First-principles data

HfZr2NiRh2Al3 [Amm2] by r2SCAN -> reflectance (λ = 450 nm) 54 %, reflectance (λ = 550 nm) 60 %, reflectance (λ = 633 nm) 55 %, reflectance (λ = 650 nm) 55 %
Sc2Pd4In3 [P-3m1] by r2SCAN -> reflectance (λ = 450 nm) 40 %, reflectance (λ = 550 nm) 42 %, reflectance (λ = 633 nm) 49 %, reflectance (λ = 650 nm) 52 %
ScZrTi [P-3m1] by r2SCAN -> reflectance (λ = 450 nm) 57 %, reflectance (λ = 550 nm) 59 %, reflectance (λ = 633 nm) 60 %, reflectance (λ = 650 nm) 60 %
HgCd4Po5 [R3m] by r2SCAN+rVV10 -> reflectance (λ = 450 nm) 31 %, reflectance (λ = 550 nm) 38 %, reflectance (λ = 633 nm) 39 %, reflectance (λ = 650 nm) 38 %
AcGa [Cmcm] by r2SCAN -> reflectance (λ = 450 nm) 55 %, reflectance (λ = 550 nm) 51 %, reflectance (λ = 633 nm) 51 %, reflectance (λ = 650 nm) 51 %
La2NiSi [R3m] by r2SCAN -> reflectance (λ = 450 nm) 49 %, reflectance (λ = 550 nm) 47 %, reflectance (λ = 633 nm) 47 %, reflectance (λ = 650 nm) 47 %
PtAuZn [P2/m] by r2SCAN -> reflectance (λ = 450 nm) 55 %, reflectance (λ = 550 nm) 60 %, reflectance (λ = 633 nm) 64 %, reflectance (λ = 650 nm) 65 %
tetragonal Heusler Rh2CoSb by r2SCAN -> reflectance (λ = 450 nm) 55 %, reflectance (λ = 550 nm) 56 %, reflectance (λ = 633 nm) 53 %, reflectance (λ = 650 nm) 53 %
MnP-type FeAs by r2SCAN -> reflectance (λ = 450 nm) 52 %, reflectance (λ = 550 nm) 54 %, reflectance (λ = 633 nm) 55 %, reflectance (λ = 650 nm) 54 %
BiInO2 [P6_3/mmc] by r2SCAN -> reflectance (λ = 450 nm) 50 %, reflectance (λ = 550 nm) 30 %, reflectance (λ = 633 nm) 54 %, reflectance (λ = 650 nm) 58 %
V5C2 [C2/c] by r2SCAN -> reflectance (λ = 450 nm) 56 %, reflectance (λ = 550 nm) 56 %, reflectance (λ = 633 nm) 57 %, reflectance (λ = 650 nm) 58 %
ScAu3 [Pmmn] by r2SCAN -> reflectance (λ = 450 nm) 39 %, reflectance (λ = 550 nm) 50 %, reflectance (λ = 633 nm) 56 %, reflectance (λ = 650 nm) 56 %
Rh4SiAs3 [Pm] by r2SCAN -> reflectance (λ = 450 nm) 49 %, reflectance (λ = 550 nm) 51 %, reflectance (λ = 633 nm) 50 %, reflectance (λ = 650 nm) 49 %
W5Mo7 [C2/m] by r2SCAN -> reflectance (λ = 450 nm) 57 %, reflectance (λ = 550 nm) 57 %, reflectance (λ = 633 nm) 58 %, reflectance (λ = 650 nm) 58 %
Mg4AuIn3 [P4/mmm] by r2SCAN -> reflectance (λ = 450 nm) 76 %, reflectance (λ = 550 nm) 86 %, reflectance (λ = 633 nm) 84 %, reflectance (λ = 650 nm) 84 %
ScZrGe [I4/mmm] by r2SCAN -> reflectance (λ = 450 nm) 48 %, reflectance (λ = 550 nm) 51 %, reflectance (λ = 633 nm) 49 %, reflectance (λ = 650 nm) 49 %